{"compound": "ScRhSe", "space_group": "F-43m", "method": "r²SCAN", "net moment [μB per atom]": 0.00}
{"compound": "alpha-cristobalite germania", "method": "HSE06", "net moment [μB per atom]": 0.00}
{"compound": "Na5In2Ga3O10", "space_group": "I-4", "method": "r2SCAN+rVV10", "net moment [μB per atom]": 0.00}
{"compound": "As4La2Rh4Sr", "space_group": "Pmmm", "method": "r²SCAN", "net moment [μB per atom]": 0.00}
{"compound": "Ca2O2Sn", "space_group": "P4/nmm", "method": "r2SCAN+rVV10", "net moment [μB per atom]": 0.00}
{"compound": "B2PtTi2", "space_group": "Cmmm", "method": "r²SCAN", "net moment [μB per atom]": 0.00}
{"compound": "Cs3K2Mg4F13", "space_group": "I4/mmm", "method": "r2SCAN+rVV10", "net moment [μB per atom]": 0.00}
{"compound": "NaLi5O3", "space_group": "P4/nmm", "method": "r²SCAN", "net moment [μB per atom]": 0.00}
{"compound": "AsGa3Se3", "space_group": "Pc", "method": "r2SCAN+rVV10", "net moment [μB per atom]": 0.00}
{"compound": "Pb2Y2Bi4O11", "space_group": "P1", "method": "r2SCAN+U", "net moment [μB per atom]": 0.00}
{"compound": "Cd4Te2SeS", "space_group": "I-4", "method": "HSE06+D3", "net moment [μB per atom]": 0.00}
{"compound": "LuO3Rh", "space_group": "Pca2_1", "method": "r²SCAN", "net moment [μB per atom]": 0.00}